Calculated properties

Hf2Ge (space group I4/mcm) (biaxial ε_∥ = -1.2%, (001) plane) was studied in PBEsol, where its strain perpendicular to the (001) plane equals 0.678 %.